PBE gives a neutral missing Al atom (next to 4 P) in Al2GaP2As (P3m1) (24 atoms/cell) (remark: doubtful: the moment doesn't fit the electron count, so bands are partly filled on this k-mesh) a cell spin magnetic moment of 0.887 μ_B and a largest atomic spin magnetic moment of 0.172 μ_B.

PBEsol gives a neutral missing Sc atom (site 2 of 2) in ordered Sc0.8In0.2N (C2/m) (30 atoms per supercell, pure elements as reference) a formation energy of 9.40 eV.

RPBE gives the (11-20) surface plane of zinc silicon nitride (P3m1) (t_film = 7.7 Å) a calculated electronic band gap of 1.13 eV.

LDA predicts that the (0001) surface plane of WPb2 (P6_222) (t_film = 5.1 Å) has an average DOS within approximately ±0.2 eV of the Fermi level of 1.032 states/eV per atom.

HSE06@PBE gives lithium aluminum disulfide (R3m) a calculated smallest direct gap of 2.588 eV.

PBE predicts that the (010) surface plane of ordered Ba0.5Sr0.5Rh2Ge2 (C2/m) (t_film = 4.2 Å) (remark: doubtful: it includes the strain energy of another functional's geometry) has a surface formation energy of 1.18 J m⁻².

PET-MAD-S 1.6 (machine-learned potential) predicts that Pt3PdGe2Si2 (Pm) has a Hill shear modulus of 56.39 GPa and an aggregate Young's modulus Y (VRH) of 150.1 GPa.

PBE gives ordered Hf0.5Zr0.5N (P-6m2) a unit-cell parameter a of 3.171 Å, a cell length c of 5.469 Å, a calculated density of 10.38 g/cm3, a mean distance to the closest neighbouring atom of 2.278 Å and a shortest interatomic distance of 2.272 Å.